First-principles data

We ran LAK ΔSCF on r²SCAN geometries on a Hf atom (bonded to 7 O at 2.02 to 2.55 Å and 1 Cl at 2.63 Å; bonded to the added Cl; 3.1 Å into the amorphous HfO2 from the electrode's outer plane) at Cl on O's site (1.9 Å into the amorphous HfO2 from the electrode's outer plane) in a stack of Ti3AlC(001)/a-HfO2/Ti3AlC(001) stack (remark: atoms' shifts narrowly missed their lab check; one small model of the interface; the stack's own moments are left out; a final state screened by an electron from the metal, up to 1 eV under the poorly screened one; the oxide's binding energies are probably too high) and found that its difference of the Hf 4f binding energy from that of gaseous HfF4 (the solid's counted from the Fermi level, and the gas's from the vacuum level) is -7.80 eV. We ran r²SCAN ΔSCF on a Hf atom (bonded to 6 O at 1.99 to 2.63 Å; bonded to the added O; 2.5 Å into the monoclinic HfO2(010) from the electrode's outer plane) at interstitial O (1.5 Å outside the electrode's outer plane) in a stack of Mo(110)-electrode/monoclinic HfO2(010)/Mo(110)-electrode structure (remark: atoms' shifts narrowly missed their lab check; one small model of the interface; a final state screened by an electron from the metal, up to 1 eV under the poorly screened one; the oxide's binding energies are probably too high) and found that its difference of the Hf 4f binding energy from that of gaseous HfF4 (the solid's counted from the Fermi level, and the gas's from the vacuum level) is -8.77 eV. When a Hf atom (bonded to 4 O at 1.97 to 2.20 Å and 1 C at 2.19 Å; bonded to the added C; 2.9 Å into the monoclinic HfO2(001) from the electrode's outer plane) at C on O's site (2.2 Å into the monoclinic HfO2(001) from the electrode's outer plane) in a stack of monoclinic HfO2(001) between TaN(001) electrodes is calculated with LAK ΔSCF on r²SCAN geometries (remark: atoms' shifts narrowly missed their lab check; one small model of the interface; the stack has a lower, rebuilt form; a final state screened by an electron from the metal, up to 1 eV under the poorly screened one; the oxide's binding energies are probably too high), the difference of the Hf 4f binding energy from that of gaseous HfF4 (the solid's counted from the Fermi level, and the gas's from the vacuum level) is -9.14 eV. When a Hf atom (bonded to 5 O at 2.03 to 2.27 Å and 1 N at 2.05 Å; bonded to the added N; 3.0 Å into the monoclinic HfO2(010) from the electrode's outer plane) at N on O's site (1.5 Å into the monoclinic HfO2(010) from the electrode's outer plane) in a stack of monoclinic HfO2(010) between TiN(001) electrodes with 7.5 more O per nm² is calculated with LAK ΔSCF on r²SCAN geometries (remark: atoms' shifts narrowly missed their lab check; one small model of the interface; includes a wider rearrangement of the stack; the oxide's binding energies are probably too high), the difference of the Hf 4f binding energy from that of gaseous HfF4 (the solid's counted from the Fermi level, and the gas's from the vacuum level) is -8.97 eV. We ran PBEsol ΔSCF on HSE06 geometries on the mean line of the regular Hf atoms inside the amorphous HfO2 in a stack of HfO2/SiO2 on s-Si0.5Ge0.5(001) (pseudomorphic to Si) (remark: one small model of the interface; the alloy is an ordered stand-in) and found that its difference of the Hf 4f binding energy from that of gaseous HfF4 (the solid's counted from the valence band maximum of Si0.5Ge0.5, and the gas's from the vacuum level) is -7.47 eV.